First-principles data

α-cristobalite SiO<sub>2</sub>(101) slab bearing 4.9 single silanols (≡Si-OH) per square nanometer of surface, band of the rock of CH3 bonded to C (mixed with the rock of CH2 bonded to C and O; the highest in wavenumber of 3 such; one mode per cell) at the reacting site after the step O-H* + SiMe3(OEt) → O-SiMe2(OEt)* + CH4, 1.6 nm² per periodic cell by DFT (PBEsol) (remark: such values missed their lab check in r2SCAN+rVV10; the product may have lower forms) => harmonic normal-mode frequency 1124 cm-1